Calculated properties

[r2SCAN+rVV10] TaCl5 adsorbed on bare monoclinic HfO2(001), coverage 0.95 per nm², intact (remark: the surface is metastable, as it has a lower form; at best metastable, as a reacted form is lower in r2SCAN+rVV10): shortest bond from adsorbate Cl to surface Hf = 2.79 Å, shortest bond from adsorbate Ta to surface O = 1.88 Å, largest change in Ta-Cl bond length on adsorption = 0.226 Å